Calculated properties

C10H11NTe (P-1), at 4 GPa by r2SCAN+D3(BJ) → longest distance from C to its first shell of neighbours 1.411 Å, change in volume -17.80 %
CO2-III (Cmce), at 6 GPa by HSE06+D3 → longest distance from C to its first shell of neighbours 1.159 Å, change in volume -26.51 %
C16H6Cl2N4 (P21/c), at 6 GPa by r2SCAN+D3(BJ) → longest distance from C to its first shell of neighbours 1.482 Å, change in volume -19.50 %
C34H16 (P21/c), -2.25% biaxial strain in the (001) plane by HSE06+D3 → longest distance from C to its first shell of neighbours 1.457 Å
C38H22 (P21/c), at 2 GPa by HSE06+D3 → longest distance from C to its first shell of neighbours 1.424 Å, change in volume -12.17 %
C10H4Cl4N2O2 (C2/c), at 3 GPa by r2SCAN+D3(BJ) → longest distance from C to its first shell of neighbours 1.462 Å, change in volume -13.95 %
CH3Cl3Sn (Pnma), at 4 GPa by r2SCAN+D3(BJ) → longest distance from C to its first shell of neighbours 1.082 Å, change in volume -20.55 %
C2As2F12N2Te4 (P21/c), at 4 GPa by r2SCAN+D3(BJ) → longest distance from C to its first shell of neighbours 1.155 Å, change in volume -14.49 %
C6F4I2 (P21/c), at 0.5 GPa by HSE06+D3 → longest distance from C to its first shell of neighbours 1.385 Å, change in volume -5.581 %
C6H6F8O6 (C2/c), at 2 GPa by rVV10 → longest distance from C to its first shell of neighbours 1.381 Å, change in volume -9.710 %
C34H44 (P-1), at 0.5 GPa by HSE06+D3 → longest distance from C to its first shell of neighbours 1.501 Å, change in volume -4.003 %
C2H2Cl4 (P21/c), at 1.5 GPa by r2SCAN+D3(BJ) → longest distance from C to its first shell of neighbours 1.088 Å, change in volume -10.08 %